Simulation summary

With LAK, we obtain for MoRuNb2 (Pmmm) a N(E) within ~0.2 eV of EF of 0.665 states/eV per atom and a mean Fermi speed of 4.343 10⁵ m/s.